Q: What does r2SCAN give for a thin (010)-oriented layer of PtPd₄Bi (thickness t ≈ 8 Å (ordered-cell indices), Ni substitution at the outermost Pd sites) (remark: doubtful)?
A: The E_vac − EF is 4.29 eV.

Task: estimate the PBEsol result for the (001) surface plane of monoclinic PdNiSn₄ (No. 14) (film thickness 10.2 Å).
Answer: E_vac − EF 4.21 eV

Q: What does HSEsol give for a (001) film of Ti2MoGe2Si4 (about 13 Å thick (on the ordered crystal's own axes), with Sn for the outermost Si) (remark: doubtful)?
A: The E_vac − EF is 3.66 eV.

Task: estimate the PBEsol result for a (001) film of LaAu (about 9 Å thick, with Cu for the outermost Au).
Answer: E_vac − EF 2.74 eV

Q: What does r2SCAN give for the (110) surface plane of tetragonal MgHfPt₂Sb₂ (No. 122) (film thickness 6.7 Å)?
A: The E_vac − EF is 4.28 eV.

Task: estimate the vdW-DF-cx result for a thin (100)-oriented layer of TiPt₅ (thickness of about 10 Å, with substitution of the outermost Pt by Co) (remark: doubtful).
Answer: E_vac − EF 3.76 eV

Task: estimate the rev-vdW-DF2 result for the (11-20) surface of BaPdAgZn (R3m) (11.2 Å film).
Answer: E_vac − EF 3.30 eV

Q: What does PBEsol give for the (100) surface plane of tetragonal BaMgCuAs₂ (No. 119) (film thickness 4.2 Å)?
A: The E_vac − EF is 3.98 eV.

Q: What does LDA give for the (100) surface plane of tetragonal MgLaAgSi₂ (No. 119) (film thickness 8.5 Å)?
A: The E_vac − EF is 3.94 eV.

Task: estimate the PBEsol result for the (112̄0) surface plane of rhombohedral Ba₂N (No. 166) (film thickness 9.9 Å).
Answer: E_vac − EF 2.18 eV

Task: estimate the HSEsol+SOC result for the (112̄0) surface plane of rhombohedral LaYPS (No. 160) (film thickness 10.1 Å).
Answer: E_vac − EF 2.62 eV

Q: What does HSE06 give for the (101) surface of Ti4NiGe3 (I4/mcm) (11.0 Å film) (remark: doubtful)?
A: The E_vac − EF is 4.01 eV.

Task: estimate the MS-PBEl result for the (100) surface plane of tetragonal BaIr₄In₆ (No. 121) (film thickness 10.5 Å).
Answer: E_vac − EF 3.94 eV

Task: estimate the PBEsol result for the (010) surface plane of monoclinic CaSn₂Se₃ (No. 12) (film thickness 6.3 Å).
Answer: E_vac − EF 4.76 eV

Q: What does PBEsol give for the (110) surface plane of L21 MnRu₂Ga (film thickness 8.4 Å) (remark: not the ground state)?
A: The E_vac − EF is 4.69 eV.

Task: estimate the HSE06 result for the (001) surface of NbVMo3 (Cmcm) (8.8 Å film).
Answer: E_vac − EF 4.51 eV

Q: What does PBEsol give for the (110) surface of NiAuSn3 (P21/c) (9.2 Å film)?
A: The E_vac − EF is 4.18 eV.

Task: estimate the LDA result for the (110) surface plane of tetragonal Ti₂Fe (No. 139) (film thickness 10.4 Å).
Answer: E_vac − EF 4.20 eV

Q: What does r2SCAN give for the (110) surface of Mg3Y2Sc (P4/mmm) (10.4 Å film)?
A: The E_vac − EF is 3.68 eV.

Task: estimate the PBEsol result for the (100) surface plane of tetragonal SmRh₂Ge₂ (No. 139) (film thickness 4.1 Å).
Answer: E_vac − EF 4.16 eV

Q: What does HSE06 give for the (100) surface plane of orthorhombic HfNb₃CN₂ (No. 44) (film thickness 11.0 Å)?
A: The E_vac − EF is 3.07 eV.

Task: estimate the LDA result for the (100) surface plane of tetragonal PuOs₂Si₂ (No. 139) (film thickness 6.1 Å).
Answer: E_vac − EF 4.59 eV

Q: What does rVV10 give for the (101) surface plane of tetragonal FePt₂ (No. 139) (film thickness 13.2 Å)?
A: The E_vac − EF is 5.18 eV.

Task: estimate the r2SCAN result for the (110) surface plane of orthorhombic Cu₃SbTe₄ (No. 31) (film thickness 11.1 Å).
Answer: E_vac − EF 5.15 eV